First-principles data

Compound	Space group	System	Theory	Calculated E_gap [eV]	lab value
InGaAsSb	P3m1, no. 156	-	r2SCAN meta-GGA	0.00	-
HfSeTe	P3m1	sheet, 1 layer	vdW-DF2	0.00	-
Ga2Te3	Cc, no. 9	-	HSE06@PBE	1.20	Ga2Te3 (F-43m): band gap = 1.3 eV
CdHgBeTe3	P3m1	-	HSE06@PBE	1.07	-
CsZrBr3	P63/mmc	(10-10) surface, 20.7 Å film	GGA-PBEsol	0.00	-
TiO	P-6m2, no. 187	-	PBEsol+U	0.00	-
Ga4Sb3As	P-43m	-	GGA-PBE	0.00	GaAs0.25Sb0.75 (alloy, F-43m): band gap = 0.68 eV (polycrystal, 300 K, optical)
HfSnS4	Cm, no. 8	-	HSE06 hybrid DFT	1.87	-
Ru2CoNiSi8	C2/m, no. 12	-	GGA-PBEsol	0.00	-
alpha-CsPbBr3	-	-	GGA-PBEsol	1.45	-
PbGe3STe2Se	Pm, no. 6	-	GLLB-SC	0.66	-
wurtzite ZnS	-	-	PW91+U	2.53	band gap = 3.91 eV (2H, 2 K, gap at Gamma)
(101)-oriented Hf2N2O surface	I4/mmm, no. 139	3.7 Å thick film	TPSS	3.19	-
InGa3Al2N6	Cm, no. 8	-	PBE+D3(BJ)	1.66	-
(100)-oriented RuNi surface	C2/m, no. 12	4.2 Å thick film	GGA-PBE	0.00	-
CdGeBrCl5	-	2D slab	HSEsol	3.66	-